Si(111) with every atop Si site capped by one H atom, ordered monolayer of the alkene C13H26 (Si-H* + R-CH=CH2 → Si-CH2CH2R*, R = undecyl), 5.21 molecules per nm², 2 per cell by rev-vdW-DF2 (remark: this kind of calculation missed its lab check; such changes were mostly too negative) => change in work function on coating (the step in the vacuum level, with no band bending) -0.81 eV